formula & symmetry & theory & number of electrons in occupied 4d states per Ag atom & occupied Ag 4d band centre relative to the VBM [eV] & number of electrons in occupied 6d states per Np atom & number of electrons in occupied 5f states per Np atom & occupied Np 5f band centre relative to the VBM [eV] & number of electrons in occupied 3p states per Cl atom \\
\hline
triclinic silver neptunium chloride Ag$_5$NpCl$_{12}$ & P$\bar{1}$, #2 & r2SCAN+rVV10 & 9.7 & -2.77 & 2.1 & 3.9 & -1.03 & 5.4 \\